{"formula": "Zr3Ru2Cu", "sg": "P4/mmm", "xc": "TM", "remark": "doubtful: it includes the strain energy of another functional's geometry", "formation energy [eV per atom]": -0.46}
{"formula": "Pt7Mo", "sg": "P-6m2", "xc": "MS-B86bl", "volume [Å³ per atom]": 15.0}
{"formula": "Ni2PtFe2Mn", "sg": "P4mm", "case": "biaxial ε_∥ = +1%, (001) plane", "xc": "PBEsol+DMFT", "theoretical band gap [eV]": 0.00}
{"formula": "CdTa2O6", "sg": "P42/mnm", "xc": "BEEF-vdW", "volume [Å³ per atom]": 12.9}
{"formula": "PbHg2Zn3Se6", "sg": "Pmm2", "xc": "r2SCAN", "formation energy [eV per atom]": -0.54}
{"formula": "SnTaZrS6", "sg": "Cm", "xc": "optPBE-vdW", "density of states within about 0.2 eV of the Fermi level [states/eV per atom]": 0.268}
{"formula": "Li2HCl", "sg": "R-3m", "case": "biaxial ε_∥ = +2%, (0001) plane", "xc": "PBEsol", "theoretical smallest direct gap [eV]": 3.811}
{"formula": "ilmenite-type magnesium metagermanate", "sg": "R-3", "case": "uniaxial strain ∥ [1-100]: -1.5%", "xc": "rigid-ion Morse (force field)", "energy relative to the unstrained cell [meV/atom]": 2.165, "uniaxial stress, positive in tension [GPa]": -4.717}
{"formula": "BiNiBa4O8", "sg": "Cmmm", "case": "uniaxial strain ∥ [001]: +1.5%", "xc": "r2SCAN", "volume [Å³ per atom]": 16.1}
{"formula": "CuCsBr2I", "sg": "I4/mmm", "case": "lattice parameters set to CsAgBr2I values", "xc": "r2SCAN", "elastic constant C11 [GPa]": 25.48, "elastic constant C12 [GPa]": 3.55, "elastic constant C13 [GPa]": 4.05, "elastic constant C33 [GPa]": 31.21, "elastic constant C44 [GPa]": 5.24}
{"formula": "MgSe2", "sg": "R-3m", "xc": "r2SCAN", "volume [Å³ per atom]": 24.7}
{"formula": "Ag2HgSnS4", "sg": "Ama2", "xc": "SevenNet-l3i5 (machine-learned potential)", "shear modulus (Hill average) [GPa]": 13.31, "Young's modulus (Hill average) [GPa]": 36.64, "Poisson's ratio (Hill average)": 0.376, "longitudinal speed of sound in a polycrystal [km/s]": 3.530, "transverse speed of sound in a polycrystal [km/s]": 1.574, "elastic Debye temperature [K]": 179.4}
{"formula": "Sc2Ru6C", "sg": "Fm-3m", "xc": "LDA", "density of states within about 0.2 eV of the Fermi level [states/eV per atom]": 1.364}
{"formula": "γ-zirconium monohydride", "sg": "P42/mmc", "case": "(001) biaxial strain, ε_∥ = +1.6%, ε_⊥ = 0", "xc": "PET-MAD-S 1.6 (machine-learned potential)", "lowest optical phonon at the zone centre (negative if imaginary) [cm⁻¹]": 145.7}
{"formula": "HfSi3C2Ge2", "sg": "P-4m2", "xc": "vdW-DF2", "volume [Å³ per atom]": 16.7}
{"formula": "FeOI", "sg": "P2/c", "xc": "PBE0", "largest spin moment on one atom [μB]": 3.975}
{"formula": "ZnHg2MgTe4", "sg": "Pmm2", "case": "uniaxial strain ∥ [001]: -2%", "xc": "HSE06", "mean electron effective mass [electron masses]": 0.08}
{"formula": "Y2AuPd3", "sg": "P4mm", "case": "+1.5% uniaxial strain along [100]", "xc": "LDA", "theoretical band gap [eV]": 0.00}
{"formula": "germanium tetrafluoride (GeF4)", "sg": "C2/c", "case": "biaxial ε_∥ = +1%, (010) plane", "xc": "r2SCAN+D3(BJ)", "mean electron effective mass [electron masses]": 0.71}
{"formula": "WTiSi2C4", "sg": "P3m1", "case": "P3m1 order with 10% unlike pairs", "xc": "PET-OMAD-S (machine-learned potential)", "energy relative to the P3m1 order with 20% unlike pairs [meV/atom]": -10.38}
{"formula": "NiRb3O2", "sg": "P42/mnm", "xc": "HSE06", "net magnetic moment [μB per atom]": 0.17}
{"formula": "Pb2Al6Mn", "sg": "P-62m", "xc": "PBEsol", "elastic constant C13 [GPa]": 42.32, "elastic constant C33 [GPa]": 98.25, "elastic constant C44 [GPa]": 30.19, "largest spin moment on one atom [μB]": 0.651, "Poisson's ratio (Hill average)": 0.340, "longitudinal speed of sound in a polycrystal [km/s]": 3.957}
{"formula": "Al2Pd", "sg": "Fm-3m", "case": "under an applied pressure of 16 GPa", "xc": "PBEsol", "theoretical band gap [eV]": 0.00}
{"formula": "HgSbTe2", "sg": "Amm2", "xc": "PBEsol", "formation energy [eV per atom]": -0.04}